DFT results

* AbA BcB CbC polytype of 3-layer WSe2, sites lettered from the bottom, anions in capitals: rev-vdW-DF2 with spin-orbit coupling (remark: not checked against measurements) avg. ESP at layer 2 atoms minus avg. ESP at layer 1 atoms (bottom-up numbering) -41.8 mV, avg. ESP at layer 3 atoms minus avg. ESP at layer 2 atoms (bottom-up numbering) -10.6 mV
* 5-layer stack of WS2 in AbA BcB CaC AcA CbC stacking, sites lettered from the bottom, anions in capitals: optB86b-vdW (remark: not checked against measurements) avg. ESP at layer 2 atoms minus avg. ESP at layer 1 atoms (bottom-up numbering) -49.6 mV, avg. ESP at layer 3 atoms minus avg. ESP at layer 2 atoms (bottom-up numbering) -57.6 mV, avg. ESP at layer 4 atoms minus avg. ESP at layer 3 atoms (bottom-up numbering) -0.7 mV, avg. ESP at layer 5 atoms minus avg. ESP at layer 4 atoms (bottom-up numbering) -63.7 mV
* 4L MoS2 with the stacking sequence AbA/BcB/CaC/AcA, sites lettered from the bottom, anions in capitals: rev-vdW-DF2 (remark: not checked against measurements) avg. ESP at layer 2 atoms minus avg. ESP at layer 1 atoms (bottom-up numbering) -52.9 mV, avg. ESP at layer 3 atoms minus avg. ESP at layer 2 atoms (bottom-up numbering) -63.3 mV, avg. ESP at layer 4 atoms minus avg. ESP at layer 3 atoms (bottom-up numbering) -10.2 mV
* 3-layer stack of WSi2N4 in AbBcBbA BaAcAaB AbBcBbA stacking, sites lettered from the bottom, anions in capitals: rev-vdW-DF2 with spin-orbit coupling (remark: not checked against measurements) avg. ESP at layer 2 atoms minus avg. ESP at layer 1 atoms (bottom-up numbering) 5.4 mV, avg. ESP at layer 3 atoms minus avg. ESP at layer 2 atoms (bottom-up numbering) -5.4 mV
* AbA BcB CaC BcB stacked MoSe2 multilayer (layer number N = 4), sites lettered from the bottom, anions in capitals: r²SCAN+rVV10 (remark: not checked against measurements) avg. ESP at layer 2 atoms minus avg. ESP at layer 1 atoms (bottom-up numbering) -40.6 mV, charge transfer (CT) in electrons from lower layer 1 to upper layer 2 1.41 ×10¹² cm⁻², avg. ESP at layer 3 atoms minus avg. ESP at layer 2 atoms (bottom-up numbering) -47.6 mV, charge transfer (CT) in electrons from lower layer 2 to upper layer 3 1.52 ×10¹² cm⁻², avg. ESP at layer 4 atoms minus avg. ESP at layer 3 atoms (bottom-up numbering) 38.4 mV, charge transfer (CT) in electrons from lower layer 3 to upper layer 4 -1.41 ×10¹² cm⁻²
* 4-layer stack of BN in Ab Bc Ca Bc stacking, sites lettered from the bottom, anions in capitals: optB86b-vdW (remark: not checked against measurements) avg. ESP at layer 2 atoms minus avg. ESP at layer 1 atoms (bottom-up numbering) 163.0 mV, avg. ESP at layer 3 atoms minus avg. ESP at layer 2 atoms (bottom-up numbering) 139.7 mV, avg. ESP at layer 4 atoms minus avg. ESP at layer 3 atoms (bottom-up numbering) -156.7 mV
* 4-layer stack of H-MoTe2 in AbA BcB CaC BcB stacking, sites lettered from the bottom, anions in capitals: optB86b-vdW (remark: not checked against measurements) avg. ESP at layer 2 atoms minus avg. ESP at layer 1 atoms (bottom-up numbering) -46.7 mV, avg. ESP at layer 3 atoms minus avg. ESP at layer 2 atoms (bottom-up numbering) -52.9 mV, avg. ESP at layer 4 atoms minus avg. ESP at layer 3 atoms (bottom-up numbering) 42.3 mV
* 3-layer stack of α-In2Se3 (fourfold side down) in AbBcA BcCaB CaAbC stacking, sites lettered from the bottom, anions in capitals: rev-vdW-DF2 with spin-orbit coupling (remark: not checked against measurements; rough, as the gap is nearly or fully closed) avg. ESP at layer 2 atoms minus avg. ESP at layer 1 atoms (bottom-up numbering) -641.1 mV, avg. ESP at layer 3 atoms minus avg. ESP at layer 2 atoms (bottom-up numbering) -603.7 mV